DFT results

the Σ3 (112)[1-10] symmetric tilt grain boundary in CsCl-type RhAl was studied in r²SCAN (remark: not checked against measurements), where its grain boundary formation energy equals 0.646 J/m² and its interface excess volume per area equals 0.18 Å.
cyclo[CCCH(O)CHCH]* → cyclo[CCCCH(O)CH]* + H* on Ru(10-15) was studied in harmonic transition-state theory on RPBE//rev-vdW-DF2, where its log10 k_fwd (s⁻¹) at 200 °C equals 6.0, its log10 k_fwd (s⁻¹) at 300 °C equals 7.3, its log10 k_fwd (s⁻¹) at 400 °C equals 8.2 and its common logarithm of the rate constant of the back reaction in s⁻¹ per site, at 300 °C and unit coverages equals 6.8.
Within HISS, a Se substitutional on O (SeO) in alpha-aluminum(III) oxide (net spin 1 μB at charge +3 and 0 μB at charge +2, in a metastable form at charge +3 and +2) (remark: one charge is never the lowest (negative U); such values missed their lab check) is found to have a ΔE_rel at q = +3, initial geometry q = +2 of 2.19 eV and a ΔE_rel at q = +2, initial geometry q = +3 of 2.43 eV.
A Ge substitutional on Si complexed with a missing C atom (GeSi–VC) in 4H-carborundum in #186 (4H polytype, charge +1, spin 1/2, on the hexagonal site of Si and the quasi-cubic site of C, about Cs symmetry, nucleus: Si with 3 C at 1.84 to 1.89 Å, 3.27 Å from the atom with the most spin) was studied in DD-PBE0 on HSE06 geometries (remark: the isotropic part lacks core polarization), where its ²⁹Si a_iso equals -88.4 MHz and its ²⁹Si anisotropic HFCC A_aniso (A∥ = A_iso + 2A_aniso) equals -13.5 MHz.
Within r²SCAN+rVV10, zinc-blende-type GaN alloyed with Sc at a cation fraction of 66.7% (fully relaxed Sc32Ga16N48 supercell, one special quasi-random structure) (remark: not checked against measurements) is found to have an energy difference from the wurtzite phase, E − E_wurtzite of 179.5 meV per formula unit.
Within GGA-PBEsol, tetragonal diplatinum silicide (remark: not checked against measurements) is found to have an a-axis Drude plasma energy squared of 36.6 eV² and a squared Drude plasma frequency (ħω_p)² along c of 84.9 eV².
Within rev-vdW-DF2//r²SCAN+rVV10, the reaction HBr(g) → HBr(surface, split or whole) on rearranged m-HfO2(001) slab with HBr adsorbed on the bare surface at an areal density of 11.4 nm⁻² (1.05 nm² supercell) (remark: not checked against measurements; a rebuilt layer, which a real surface needn't reach) is found to have a coverage-averaged reaction energy, 0 → this coverage of -1.07 eV and a mean ΔE_rxn from 8.5 nm⁻² up to this coverage of -0.60 eV.
Within rev-vdW-DF2//r²SCAN+rVV10, SiH4 adsorbed on OH-terminated amorphous SiO2 (4.1 OH nm⁻²) (coverage 0.69 × 10¹⁴ cm⁻², molecular state) (remark: the same calculation in r2SCAN+rVV10 missed its lab check; one small patch, and a learned potential made the glass; the surface is metastable, as it has a lower form) is found to have an adsorption energy (negative if bound) of -0.31 eV.
An In atom (neighbours O at 2.06, 2.16 and 2.20 Å; H at 1.70 Å; nearest metal Zn at 3.02 Å; 1.7 Å from the defect) at an O vacancy holding two H (charge 0; as two H on metals; the missing O was bonded to 3 In and 1 Ga; nearest metals Ga at 1.8 Å, In at 2.3 Å, In at 2.7 Å, In at 2.7 Å and In at 3.4 Å) in amorphous mixed oxide of indium, gallium and zinc in the atomic proportions 3:1:1 was studied in HSE06 on r²SCAN geometries (remark: such values missed their lab check, which had only other elements; a learned potential made the glass), where its QCC C_Q for In-115 equals -383 MHz and its quadrupole asymmetry parameter η equals 0.28.
One Cl2 molecule in amorphous organosilicate dielectric (SiCOH) averaging 0.33 methyl groups per silicon atom (simulated as Si30C10O55H30) (at the limiting aperture of a single model cell, centered 1.67 Å from the closest atom of the undeformed glass, with a nearest contact of 2.56 Å from diffusant Cl to network H) was studied in PBE0-D3(BJ) on r²SCAN+rVV10 geometries (remark: not checked against measurements; the glass is a bond-switching model; the top is approximate, as no saddle converged), where its activation energy for permeation, from the gas phase to the top of the easiest path through the glass equals -0.08 eV and its migration barrier from the lowest-energy site to the highest saddle point on the most favorable path through the glass equals 0.38 eV.
Within optB88-vdW//rev-vdW-DF2, an adlayer of acac on Al/Ir-terminated IrAl(110) (1.79 nm² cell, acac: acetylacetonate) (remark: not checked against measurements) is found to have an integral formation energy per adsorbate at 0.6 nm⁻² coverage, vs. CH4(g), H2O(g) and H2(g) of 3.72 eV, an integral formation energy per adsorbate at 1.1 nm⁻² coverage, vs. CH4(g), H2O(g) and H2(g) of 3.66 eV, an integral formation energy per adsorbate at 1.7 nm⁻² coverage, vs. CH4(g), H2O(g) and H2(g) of 3.69 eV, an integral formation energy per adsorbate at 2.2 nm⁻² coverage, vs. CH4(g), H2O(g) and H2(g) of 3.67 eV, an integral formation energy per adsorbate at 2.8 nm⁻² coverage, vs. CH4(g), H2O(g) and H2(g) of 3.77 eV and an integral formation energy per adsorbate at 3.4 nm⁻² coverage, vs. CH4(g), H2O(g) and H2(g) of 4.05 eV.
Within ωB97M-V//ωB97X-D3(BJ), gaseous AlH(NEt2)⁺ (cation of: (diethylamido)hydridoaluminium) is found to have a ground-state spin multiplicity (2S + 1) of 1.
Within rev-vdW-DF2, an adlayer of hfac on Cu(111) (1.41 nm² cell, hfac: hexafluoroacetylacetonate) (remark: not checked against measurements; a forced packing, past saturation) is found to have an adlayer energy of formation normalised per adsorbate, 4.3 adsorbates per nm², reference gases H2O, CH4, HF and H2 of 10.21 eV.
An O atom (bonded to 1 In and 3 Ga; to 1 In and 2 Ga without the defect; 2.51 Å from the defect) at interstitial H (charge -1; as H on metal; nearest metals Ga at 1.7 Å, Zn at 1.8 Å, Zn at 2.6 Å, In at 3.0 Å and Ga at 3.1 Å) in amorphous InGaZnO4 (cooled at 270 K/ps) was studied in LAK on r²SCAN geometries (remark: such values missed their lab check; a learned potential made the glass; usually not the lowest form at this charge), where its ¹⁷O quadrupolar coupling constant C_Q equals -2.23 MHz.
A substitutional Be impurity (BeGe) in diamond-cubic germanium in #227 (q = -2, n_def = 1 × 10²⁰ cm⁻³, no scattering by free carriers) was studied in r²SCAN + T-matrix and Boltzmann transport (remark: this method missed its lab check on dopants that give free carriers), where its average phonon-defect scattering rate at 0.5 THz due to the mass difference only equals 0.0081 ns⁻¹, its average phonon-defect scattering rate at 1 THz due to the mass difference only equals 0.13 ns⁻¹, its average phonon-defect scattering rate at 1.5 THz due to the mass difference only equals 0.74 ns⁻¹, its average phonon-defect scattering rate at 2 THz due to the mass difference only equals 4.2 ns⁻¹, its average phonon-defect scattering rate at 3 THz due to the mass difference only equals 28 ns⁻¹ and its average phonon-defect scattering rate at 4 THz due to the mass difference only equals 42 ns⁻¹.
the intermediate in the aqueous cleavage of the In-Sb bond of InCl2(H2O)-SbH2 (a cluster model of InSb) by water (3 further explicit waters, in pure water, hydrolysis; at this point: with the bond whole and no new group other than water on the metal) was studied in B3LYP-D4/C-PCM, where its In-Sb bond distance (bond to the leaving group) equals 3.014 Å.
Within optB88-vdW//rev-vdW-DF2, the surface reaction CHCHCHCHCHCHCHC_ads → CHCHCHCH_ads + CHCHCHC_ads at the Al-terminated (001) surface of θ-CuAl2 (remark: not checked against measurements) is found to have an energy change of the surface reaction, each species adsorbed on its own of 0.56 eV.
Ni migration by the interstitial mechanism in wurtzite AlN in P63mc (path: the lowest for long-range travel within one plane, charge 0) was studied in GGA-PBEsol (remark: not checked against measurements), where its lowest principal value of the elastic dipole difference, saddle point minus orientation-averaged ground state (positive = expansive) equals -2.8 eV, its intermediate principal value of the saddle-point elastic dipole tensor relative to the orientation-averaged ground state (positive = expansive) equals 2.9 eV and its maximum eigenvalue of the elastic dipole difference P_saddle − ⟨P_gs⟩, with ⟨ ⟩ the average over orientations (positive = expansive) equals 3.8 eV.
Within transition-state theory on PBEsol with r²SCAN+rVV10's prefactor, a single W adatom on bare Si(100), with buckled dimers (p(2×2)) (remark: the same calculation in r2SCAN+rVV10 missed its lab check on barriers; it lies within the top layers, so is no ordinary adatom; assumes that the spin changes freely along the path) is found to have a hopping rate per path in the easiest direction at 25 °C of 4.1e-31 s⁻¹, a hopping rate per path in the easiest direction at 100 °C of 2.2e-22 s⁻¹, a hopping rate per path in the easiest direction at 250 °C of 2e-12 s⁻¹ and a hopping rate per path in the easiest direction at 400 °C of 6.6e-07 s⁻¹.
a CHNH2 surface species on tetragonal MoSi2(110) with Mo and Si in the outermost layer was studied in RPBE//rev-vdW-DF2 (remark: the same calculation in rev-vdW-DF2 missed its lab check), where its formation energy (gas-phase references: CH4, NH3, H2) equals 1.68 eV.
Within B3LYP-D4/C-PCM, the second transition state in the aqueous cleavage of the Si-N bond of Si(NH2)2F-NHSiH3 (a cluster model of silicon nitride) by F⁻ (2 further explicit waters, etchant at 1 mol/L, associative path; at this point: 2 H transfers) is found to have a Si-N bond distance (bond to the leaving group) of 1.749 Å and a magnitude of the unstable-mode frequency of 830 cm^-1.
MoCl5 adsorbed on a full inhibitor layer of (dimethylamino)trimethylsilane (bound by SiMe3(NMe2) + H* → SiC3H9* + C2H7N; 2.8 per nm²) on Cu2O(100) model of the Cu native oxide, with 5.6 bridging OH sites per nm² (surface cell area 1.43 nm²) was studied in transition-state theory on r²SCAN+rVV10 (remark: not checked against measurements; its electronic state is in doubt; the adsorbed precursor is ionized, so this holds only at about one per cell; with estimated vibrations), where its Arrhenius activation energy for molecular desorption (400 °C) equals 0.86 eV, its log10 A (s⁻¹), molecular desorption, 400 °C equals 16.4, its base-10 logarithm of the rate constant for desorption of the intact molecule in s⁻¹ at 250 °C equals 8.0, its base-10 logarithm of the rate constant for desorption of the intact molecule in s⁻¹ at 400 °C equals 9.9 and its base-10 logarithm of the rate constant for desorption of the intact molecule in s⁻¹ at 550 °C equals 11.1.
Ti at the Cu(111)‖3C-SiC(111) coincidence interface, SiC being Si-terminated (one impurity atom per 0.72 nm², near-coincidence match of 13:9 surface cells, in-plane rotation 13.9°, misfit accommodated by straining SiC -1.4% and -1.4%) was studied in r²SCAN (remark: this method missed its lab check; an idealized interface, with no sites tried inside the SiC; the conductor would break within itself first), where its change in ideal work of separation per segregant atom, Rice-Wang thermodynamic model, segregant on the Cu fracture surface (negative if embrittling) equals 0.75 eV and its ΔW_sep per unit area, solute staying with the Cu slab on separation equals 0.17 J/m².
Within B2GP-PLYP-D3(BJ)//ωB97X-D3(BJ), the gas-phase dissociative electron attachment e⁻ + ZnEt(OiPr) → Zn(OiPr)⁻ + C2H5 (remark: not checked against measurements) is found to have a minimum energy thermochemically required for the reaction at 0 K of 1.23 eV.